Calculations on Al_Ge (site 2 of 2) in Sn₂GeSi (space group P3m1) (1 in 8) with DFT (PBEsol) yield a ΔE_sub of 0.3 eV.
With PBEsol+D3, we obtain for Si₂C₃ (space group I4̄m2) a calculated max. energy gap near E_F of 1.060 eV and a calculated gap between the highest occupied and lowest unoccupied levels of 1.060 eV.